Computed values

According to r2SCAN+rVV10, Fm-3m Cu(100) on I-4 ZnGa2S4(100) has a shortest film–substrate distance of 2.28 angstrom and an interfacial dipole energy of -1.22 eV.
At the r2SCAN+rVV10 level, P6422 TaSi2(10-10) on P3221 SiO2(01-11), fit 2 shows a shortest film–substrate distance of 1.90 angstrom and an interfacial dipole energy of -0.559 eV.